Task: estimate the DFT-r2SCAN result for TiZn<sub>5</sub> intermetallic (No. 71).
Answer: mean atoms-in-molecules (AIM) basin volume for Ti 11.6 Å³ and mean atoms-in-molecules (AIM) basin volume for Zn 15.5 Å³

Q: What does DFT-r2SCAN give for TiRh2 (Cmmm)?
A: The ρ × λ (worst axis) is 17.4 ×10⁻¹⁶ Ω m².

Q: What does DFT-r2SCAN give for EuS (europium sulphide) (No. 221)?
A: The color coordinate L* is 52, the a* is -3, the CIELAB b* is -11 and the C* (CIELAB color) is 11.

Q: What does DFT-r2SCAN give for ordered Ba<sub>1.5</sub>Sr<sub>0.5</sub>SnO<sub>3</sub> (No. 164)?
A: The crystal density is 5.75 g/cm3.

Task: estimate the DFT-HSE06 result for promethium terbium sulfide (PmTb<sub>3</sub>S<sub>6</sub>) (No. 11) (remark: 4f levels left out).
Answer: calculated minimum direct band gap 1.83 eV

Task: estimate the DFT-r2SCAN result for strontium palladium germanide (Sr<sub>3</sub>Pd<sub>4</sub>Ge<sub>4</sub>) (No. 217).
Answer: average partial charge on strontium by Bader partitioning 1.38 e, average partial charge on palladium by Bader partitioning -0.73 e and average partial charge on germanium by Bader partitioning -0.30 e

Task: estimate the r²SCAN shifted to the HSE06 gap result for rubidium beryllium hydride (RbBeH<sub>3</sub>) (No. 14).
Answer: direct optical absorption onset E<sub>onset</sub> at 1 μm⁻¹ 5.83 eV, calculated E<sub>onset</sub> − E<sub>g</sub> 0.40 eV, direct optical absorption onset E<sub>onset</sub> at 10 μm⁻¹ 6.43 eV, direct-transition absorption coefficient α(589 nm) 0.00 per μm and photovoltaic efficiency limit of a 0.5 μm film from direct optical transitions 0.0 %

Q: What does DFT-r2SCAN give for bismuth indium iridium oxide (BiIn<sub>2</sub>IrO<sub>8</sub>) (No. 65)?
A: The shortest Ir–O distance is 1.92 Å, the shortest Bi–O distance is 2.07 Å and the shortest In–O distance is 2.12 Å.

Task: estimate the r²SCAN+rVV10 result for C<sub>10</sub>H<sub>13</sub>N<sub>3</sub>O<sub>3</sub> (No. 4).
Answer: calculated minimum direct band gap 1.83 eV

Task: estimate the DFT-r2SCAN result for Mg<sub>2</sub>Au<sub>2</sub>Zn intermetallic (No. 127).
Answer: shortest Au–Zn distance 2.70 Å and shortest Mg–Au distance 2.70 Å

Q: What does DFT-r2SCAN give for Ni3Pt (P4/mmm)?
A: The abs(m<sub>spin</sub>) on Ni (SOC) is 0.83 μ_B, the abs(m<sub>spin</sub>) on Pt (SOC) is 0.28 μ_B and the net spin moment with SOC is 2.56 μB per formula unit.

Task: estimate the DFT-r2SCAN result for scandium silver silicide (ScAgSi) (No. 11).
Answer: E<sub>form</sub> -0.6 eV per atom

Q: What does DFT-r2SCAN give for magnesium cadmium platinum oxide (MgCdPtO<sub>4</sub>) (No. 74)?
A: The E<sub>hull</sub> is 0.0 meV atom⁻¹, the crystal binding energy relative to isolated atoms is 4.37 eV per atom, the crystal density is 7.72 g/cm3 and the formation energy with SOC is -1.547 eV per atom.

Q: What does r²SCAN+rVV10 give for BaCaAsI (No. 160)?
A: The E<sub>hull</sub> is 25 meV atom⁻¹, the crystal binding energy relative to isolated atoms is 3.92 eV per atom, the crystal density is 4.42 g/cm3 and the formation energy with SOC is -1.673 eV per atom.

Q: What does r²SCAN+rVV10 give for 1T-vanadium(IV) selenide?
A: The V 3d PDOS per atom integrated over occupied states is 3.8, the barycentre of the filled part of the V 3d band referenced to the Fermi energy is -2.49 eV, the Se 4p PDOS per atom integrated over occupied states is 4.4 and the barycentre of the filled part of the Se 4p band referenced to the Fermi energy is -3.26 eV.

Task: estimate the DFT-r2SCAN result for Co<sub>7</sub>Ni<sub>3</sub> intermetallic (No. 38).
Answer: stiffness matrix element C<sub>44</sub> 166 GPa, stiffness matrix element C<sub>55</sub> 168 GPa and stiffness matrix element C<sub>66</sub> 140 GPa

Q: What does r²SCAN+rVV10 give for thallium indium plutonium bromide (Tl<sub>2</sub>InPuBr<sub>8</sub>) (No. 10)?
A: The net magnetization is 0.14 T.

Q: What does DFT-r2SCAN give for CaLaPd5P2 (P4/mmm)?
A: The rigidity modulus is 48.4 GPa, the E-modulus is 128 GPa, the Poisson ratio (ν) is 0.32, the crystal density is 8.23 g/cm3, the incompressibility K is 120 GPa and the universal anisotropy index A^U is 0.25.

Q: What does DFT-r2SCAN give for Sc3AlSe6 (Cmc21)?
A: The Sc 3d PDOS per atom integrated over occupied states is 1.6, the Al 3p PDOS per atom integrated over occupied states is 1.7, the Se 4p PDOS per atom integrated over occupied states is 4.7 and the VBM-referenced center of mass of the occupied Se 4p partial DOS is -2.42 eV.

Task: estimate the r²SCAN+U result for copper magnesium vanadium oxide (CuMgV<sub>2</sub>O<sub>7</sub>) (No. 13).
Answer: calculated band gap 2.1 eV

Q: What does DFT-r2SCAN give for CaThRh<sub>4</sub> intermetallic (No. 216)?
A: The atomic volume is 18 Å³/atom.

Q: What does r²SCAN+rVV10 give for AuTeI (No. 14)?
A: The hole mass along an axis tilted 11° from [101] is 1.1 m_e, the hole eff. mass (b direction) is 1.3 m_e and the hole mass along an axis tilted 11° from [10−1] is 2.6 m_e.

Q: What does DFT-r2SCAN give for lanthanum magnesium gallium sulfide (La<sub>2</sub>MgGaS<sub>5</sub>) (No. 36)?
A: The S 3p PDOS per atom integrated over occupied states is 4.7 and the barycentre of the filled part of the S 3p band referenced to the Fermi energy is -4.70 eV.

Task: estimate the r²SCAN+rVV10 result for ScSe3 (Cmcm).
Answer: stiffness matrix element C<sub>44</sub> 15.0 GPa, stiffness matrix element C<sub>55</sub> 70.8 GPa and stiffness matrix element C<sub>66</sub> 15.0 GPa